With r²SCAN, we obtain for an In atom (neighbours O at 2.05, 2.14 and 2.16 Å; H at 1.91 Å; nearest metal Zn at 2.81 Å; 1.48 Å from the defect) at an O vacancy holding one H (charge 0; as H on metal; the missing O was bonded to 1 In, 1 Ga and 1 Zn; nearest metals In at 1.5 Å, Ga at 1.8 Å, Zn at 2.2 Å, Zn at 3.4 Å and Zn at 3.5 Å) in low-density amorphous InGaZnO4 (5.24 g/cm³) (remark: a learned potential made the glass; this form is never the stable one in HSE06) a s contribution to the local spin moment in the PAW sphere of 0.023 electrons, a p component of the local spin magnetization in the PAW sphere of 0.034 electrons and an atomic d spin population ρd within the PAW radius of 0.016 electrons.